Task: estimate the r2SCAN+D4 result for LiYP2Se6 in R3.
Answer: magnetic moment 0.0 μB/atom

Q: What does DFT-PBE give for Hf2Ir2SnTe in I-42d?
A: The magnetic moment is 0.0 μB/atom.

Task: estimate the DFT (r2SCAN) result for Sr2Fe4O7N in Cc.
Answer: magnetic moment 0.0 μB/atom

Task: estimate the r2SCAN+rVV10 result for LiTaO2F2 in P4/nmm.
Answer: magnetic moment 0.0 μB/atom

Task: estimate the DFT-PBE result for Ba3CrO5 in I4/mcm.
Answer: magnetic moment 0.0 μB/atom

Task: estimate the DFT (r2SCAN) result for U4Ru7Ge6 in Im-3m.
Answer: magnetic moment 0.4 μB/atom

Task: estimate the DFT (r2SCAN) result for Ni4Fe4Ge3O16 in Pm (remark: the magnetic order is undecided).
Answer: magnetic moment 0.7 μB/atom

Task: estimate the HSEsol result for K2BrCl in Cmc21.
Answer: magnetic moment 0.0 μB/atom

Task: estimate the hybrid DFT (HSE06) result for RaCuO2I in Cmcm.
Answer: magnetic moment 0.0 μB/atom

Task: estimate the r2SCAN+rVV10 result for MnS2 in R-3m.
Answer: magnetic moment 0.0 μB/atom

Q: What does DFT (r2SCAN) give for AgCuS in P213?
A: The magnetic moment is 0.0 μB/atom.

Task: estimate the DFT (r2SCAN) result for LiAlCr2N4 in Pnnm.
Answer: magnetic moment 0.0 μB/atom

Task: estimate the r2SCAN+rVV10 result for BaTh(PO4)2 in C2/c.
Answer: magnetic moment 0.0 μB/atom

Q: What does r2SCAN+U+rVV10 give for RbNiCrF6 in Imma?
A: The magnetic moment is 0.1 μB/atom.

Q: What does r2SCAN+rVV10 give for UO2(O2)·4H2O in C2/c?
A: The magnetic moment is 0.0 μB/atom.

Q: What does DFT (r2SCAN) give for Sr2Rh in I4/mcm?
A: The magnetic moment is 0.0 μB/atom.